Simulation summary

Within DFT (r2SCAN), Ti11Hg2Pb2B16 [#187] is found to have a calculated density of 7.13 g/cm³, an energy relative to competing phases of 38 meV per atom, an atomisation energy per atom of 5.92 eV atom⁻¹ and a density of states at the Fermi energy of 0.27 per eV per atom.
Li3Ge [R-3m] was studied in DFT (r2SCAN), where its V/N equals 15 Å3/atom.
Within DFT (r2SCAN), CaPtSn2 [#71] is found to have a K_0 of 79 GPa.
Within r²SCAN+U, Ba6Cm2Mo3O18 [#2] is found to have a V/N of 16 Å3/atom.